Simulation summary

Crystal & Symmetry & Theory & Lowest direct quasiparticle bandgap at the QSGW level [eV] \\
\hline
Zn2MgSe3 & Cc & QSGW & 3.87 \\